DFT results

r2SCAN meta-GGA run on PdSe2 in Pa-3 finished: spectral width of the hyperbolic region = 0.00 eV, lowest principal plasma energy = 3.42 eV, median-to-maximum ratio of the plasma frequencies along the three principal axes = 1
r2SCAN meta-GGA run on SrMg3Ga2 in P6/mmm finished: spectral width of the hyperbolic region = 0.00 eV, CIELAB chroma C*ab = 4, L* = 85, colour coordinate a* = 2, CIELAB b* = 4, lowest principal plasma energy = 5.07 eV
r2SCAN meta-GGA run on Y5Ge3 in P63/mcm finished: spectral width of the hyperbolic region = 0.00 eV, CIELAB chroma C*ab = 3, L* = 73, colour coordinate a* = 3, CIELAB b* = -2, lowest principal plasma energy = 1.65 eV
r2SCAN meta-GGA run on MgPd6Tl in Fm-3m finished: spectral width of the hyperbolic region = 0.00 eV, CIELAB chroma C*ab = 4, L* = 84, colour coordinate a* = -2, CIELAB b* = 4, lowest principal plasma energy = 4.71 eV
r2SCAN meta-GGA run on Ca2NiSi in R3m finished: spectral width of the hyperbolic region = 0.21 eV, CIELAB chroma C*ab = 7, L* = 76, colour coordinate a* = 7, CIELAB b* = 1, lowest principal plasma energy = 2.23 eV
r2SCAN meta-GGA run on rock salt LaSe in Fm-3m finished: spectral width of the hyperbolic region = 0.00 eV, CIELAB chroma C*ab = 21, L* = 60.6, colour coordinate a* = -11, CIELAB b* = 18, lowest principal plasma energy = 5.46 eV
r2SCAN meta-GGA run on Zr32C31 in Pm-3m finished: spectral width of the hyperbolic region = 0.00 eV, CIELAB chroma C*ab = 6, L* = 72, colour coordinate a* = 0.00, CIELAB b* = 6, lowest principal plasma energy = 2.23 eV
r2SCAN meta-GGA run on ScTc in Pmma finished: spectral width of the hyperbolic region = 0.00 eV, CIELAB chroma C*ab = 7, L* = 75.3, colour coordinate a* = 6, CIELAB b* = 3, lowest principal plasma energy = 3.23 eV
r2SCAN+rVV10 run on MoTaTi in C2/m finished: spectral width of the hyperbolic region = 0.00 eV, CIELAB chroma C*ab = 3, L* = 79, colour coordinate a* = 2, CIELAB b* = 3, lowest principal plasma energy = 3.81 eV
r2SCAN meta-GGA run on CuMgZr2 in P4mm finished: spectral width of the hyperbolic region = 0.00 eV, CIELAB chroma C*ab = 2, L* = 82.5, colour coordinate a* = 1, CIELAB b* = 2, lowest principal plasma energy = 3.63 eV
r2SCAN+D4 run on TiW5 in Cmmm finished: spectral width of the hyperbolic region = 0.00 eV, CIELAB chroma C*ab = 3, L* = 79, colour coordinate a* = 1, CIELAB b* = 3, lowest principal plasma energy = 6.15 eV
r2SCAN+D4 run on Se5Ti in Cmcm finished: spectral width of the hyperbolic region = 0.00 eV, CIELAB chroma C*ab = 9, L* = 73, colour coordinate a* = 3, CIELAB b* = 8, solar absorptance αs (flat surface) = 55 %
r2SCAN+rVV10 run on Sb3Sc4Te in Cmmm finished: spectral width of the hyperbolic region = 0.00 eV, CIELAB chroma C*ab = 2, L* = 70, colour coordinate a* = -2, CIELAB b* = 1, lowest principal plasma energy = 3.46 eV
r2SCAN meta-GGA run on HfTa2C3 in Immm finished: spectral width of the hyperbolic region = 0.00 eV, CIELAB chroma C*ab = 23, L* = 67, colour coordinate a* = 14, CIELAB b* = 18.2, lowest principal plasma energy = 6.22 eV
r2SCAN meta-GGA run on HfTa2 in P63/mmc finished: spectral width of the hyperbolic region = 0.00 eV, CIELAB chroma C*ab = 2, L* = 79.9, colour coordinate a* = 1, CIELAB b* = -2, lowest principal plasma energy = 2.86 eV
r2SCAN meta-GGA run on GeTaTm in P4/nmm finished: spectral width of the hyperbolic region = 0.00 eV, CIELAB chroma C*ab = 3, L* = 74.4, colour coordinate a* = 3, CIELAB b* = 0.0, lowest principal plasma energy = 2.29 eV
r2SCAN meta-GGA run on Bi2CuZr6 in P-62m finished: spectral width of the hyperbolic region = 0.00 eV, CIELAB chroma C*ab = 4, L* = 76.3, colour coordinate a* = 1, CIELAB b* = 4, lowest principal plasma energy = 1.70 eV
r2SCAN meta-GGA run on Al16Ni3Y4 in P4/mmm finished: spectral width of the hyperbolic region = 0.00 eV, CIELAB chroma C*ab = 2, L* = 80, colour coordinate a* = -1, CIELAB b* = -1, lowest principal plasma energy = 2.06 eV
r2SCAN meta-GGA run on Ca2Ni7P4 in Pmn21 finished: spectral width of the hyperbolic region = 0.00 eV, CIELAB chroma C*ab = 11, L* = 76, colour coordinate a* = 0.00, CIELAB b* = 11, lowest principal plasma energy = 1.34 eV
r2SCAN meta-GGA run on B2 TiCo in Pm-3m finished: spectral width of the hyperbolic region = 0.00 eV, CIELAB chroma C*ab = 6, L* = 75, colour coordinate a* = 2, CIELAB b* = -6, lowest principal plasma energy = 4.73 eV
r2SCAN meta-GGA run on GeS2Sc4 in Pnma finished: spectral width of the hyperbolic region = 0.00 eV, CIELAB chroma C*ab = 6, L* = 68, colour coordinate a* = -2, CIELAB b* = -5, lowest principal plasma energy = 1.11 eV
r2SCAN meta-GGA run on Al7Mg in Fm-3m finished: spectral width of the hyperbolic region = 0.00 eV, CIELAB chroma C*ab = 2, L* = 95, colour coordinate a* = -1, CIELAB b* = 0.0, lowest principal plasma energy = 10.03 eV
r2SCAN meta-GGA run on OTa6 in C2/m finished: spectral width of the hyperbolic region = 0.00 eV, CIELAB chroma C*ab = 5, L* = 78.7, colour coordinate a* = 0.00, CIELAB b* = 5, lowest principal plasma energy = 3.13 eV
r2SCAN meta-GGA run on C5Ni3Pr4 in C2/m finished: spectral width of the hyperbolic region = 0.00 eV, CIELAB chroma C*ab = 4, L* = 72, colour coordinate a* = 2, CIELAB b* = 3, lowest principal plasma energy = 1.41 eV
r2SCAN meta-GGA run on CSiTa3 in Cmcm finished: spectral width of the hyperbolic region = 0.00 eV, CIELAB chroma C*ab = 4, L* = 77, colour coordinate a* = 4, CIELAB b* = 1, lowest principal plasma energy = 3.23 eV
r2SCAN meta-GGA run on GaMn3V2 in P-3m1 finished: spectral width of the hyperbolic region = 0.00 eV, CIELAB chroma C*ab = 1, L* = 76, colour coordinate a* = 0.00, CIELAB b* = 1, lowest principal plasma energy = 3.76 eV
r2SCAN+rVV10 run on Hf5Sn3 in P63/mcm finished: spectral width of the hyperbolic region = 0.00 eV, CIELAB chroma C*ab = 5, L* = 78, colour coordinate a* = -1, CIELAB b* = 5, lowest principal plasma energy = 2.22 eV
r2SCAN+rVV10 run on CrTe4V2 in Cm finished: spectral width of the hyperbolic region = 0.00 eV, CIELAB chroma C*ab = 3, L* = 65, colour coordinate a* = 0.00, CIELAB b* = -3, lowest principal plasma energy = 1.09 eV
r2SCAN meta-GGA run on HfSnTi2 in Cmcm finished: spectral width of the hyperbolic region = 0.00 eV, CIELAB chroma C*ab = 4, L* = 76.5, colour coordinate a* = 0.00, CIELAB b* = 4, lowest principal plasma energy = 1.22 eV
r2SCAN meta-GGA run on N4Nd2Pr3 in P-3m1 finished: spectral width of the hyperbolic region = 0.00 eV, CIELAB chroma C*ab = 16, L* = 52, colour coordinate a* = -3, CIELAB b* = -16, lowest principal plasma energy = 1.26 eV
r2SCAN meta-GGA run on BFeSi in C2/m finished: spectral width of the hyperbolic region = 0.00 eV, CIELAB chroma C*ab = 1, L* = 76, colour coordinate a* = 0.00, CIELAB b* = 1, lowest principal plasma energy = 0.77 eV
r2SCAN meta-GGA run on ZrNb2C3 in P-3m1 finished: spectral width of the hyperbolic region = 0.00 eV, CIELAB chroma C*ab = 8, L* = 63, colour coordinate a* = 8, CIELAB b* = -2, lowest principal plasma energy = 5.23 eV